With r²SCAN+SOC, we obtain for C₈H₁₄O₁₀ [P2₁/c] a valence-band spin splitting of 0.00 meV, a spin-splitting coefficient αVB of 0.00 eV Å, a conduction-band spin splitting of 0.00 meV and a k-linear conduction-band spin-splitting coefficient of 0.00 eV Å.
Calculations on Bi₂PdK₂ [Cmcm] with r²SCAN+SOC yield a valence-band spin splitting of 0.00 meV, a spin-splitting coefficient αVB of 0.00 eV Å, a conduction-band spin splitting of 0.00 meV and a k-linear conduction-band spin-splitting coefficient of 0.00 eV Å.
Calculations on YLa₃Se₆ [P2₁/c] with r²SCAN+SOC yield a valence-band spin splitting of 0.00 meV, a spin-splitting coefficient αVB of 0.00 eV Å, a conduction-band spin splitting of 0.00 meV and a k-linear conduction-band spin-splitting coefficient of 0.00 eV Å.
Calculations on C16H13N3O2 [P-1] with r²SCAN+SOC yield a valence-band spin splitting of 0.00 meV, a spin-splitting coefficient αVB of 0.00 eV Å, a conduction-band spin splitting of 0.00 meV and a k-linear conduction-band spin-splitting coefficient of 0.00 eV Å.
Calculations on AlS₂H [Cmc2₁] with r²SCAN+SOC yield a valence-band spin splitting of 0.00 meV and a conduction-band spin splitting of 0.00 meV.
With r²SCAN+SOC, we obtain for Bi₃Ba₄NaO₁₂ [Im-3m] a valence-band spin splitting of 0.00 meV, a spin-splitting coefficient αVB of 0.00 eV Å, a conduction-band spin splitting of 0.00 meV and a k-linear conduction-band spin-splitting coefficient of 0.00 eV Å.
Calculations on Sn₃GeS₄ [Pm] with r²SCAN+SOC yield a valence-band spin splitting of 3 meV and a conduction-band spin splitting of 44 meV.
Calculations on Ca₃Tl₂Br₈ [C2/m] with r²SCAN+SOC yield a valence-band spin splitting of 0.00 meV, a spin-splitting coefficient αVB of 0.00 eV Å, a conduction-band spin splitting of 0.00 meV and a k-linear conduction-band spin-splitting coefficient of 0.00 eV Å.
With r²SCAN+SOC, we obtain for Ag2O [Cmcm] a valence-band spin splitting of 0.00 meV, a spin-splitting coefficient αVB of 0.00 eV Å, a conduction-band spin splitting of 0.00 meV and a k-linear conduction-band spin-splitting coefficient of 0.00 eV Å.
Calculations on wolframite-type InVO4 [P2/c] with r²SCAN+SOC yield a valence-band spin splitting of 0.00 meV, a spin-splitting coefficient αVB of 0.00 eV Å, a conduction-band spin splitting of 0.00 meV and a k-linear conduction-band spin-splitting coefficient of 0.00 eV Å.
Calculations on La4CoCl5 [C2/m] with r²SCAN+SOC yield a valence-band spin splitting of 0.00 meV, a spin-splitting coefficient αVB of 0.00 eV Å, a conduction-band spin splitting of 0.00 meV and a k-linear conduction-band spin-splitting coefficient of 0.00 eV Å.
With r²SCAN+SOC, we obtain for ZnCdO₂ [Cmc2₁] a valence-band spin splitting of 0.00 meV, a conduction-band spin splitting of 0.00 meV and a k-linear conduction-band spin-splitting coefficient of 0.06 eV Å.
Calculations on VLaON₂ [P1] with r²SCAN+SOC yield a valence-band spin splitting of 0.00 meV and a conduction-band spin splitting of 0.00 meV.
Calculations on Nb₂SnBaO₈ [C2/m] with r²SCAN+SOC yield a valence-band spin splitting of 0.00 meV, a spin-splitting coefficient αVB of 0.00 eV Å, a conduction-band spin splitting of 0.00 meV and a k-linear conduction-band spin-splitting coefficient of 0.00 eV Å.
With r²SCAN+SOC, we obtain for Ca₃K₂Br₈ [C2/m] a valence-band spin splitting of 0.00 meV, a spin-splitting coefficient αVB of 0.00 eV Å, a conduction-band spin splitting of 0.00 meV and a k-linear conduction-band spin-splitting coefficient of 0.00 eV Å.
Calculations on Zn₂CdNa₂O₄ [C2/m] with r²SCAN+SOC yield a valence-band spin splitting of 0.00 meV, a spin-splitting coefficient αVB of 0.00 eV Å, a conduction-band spin splitting of 0.00 meV and a k-linear conduction-band spin-splitting coefficient of 0.00 eV Å.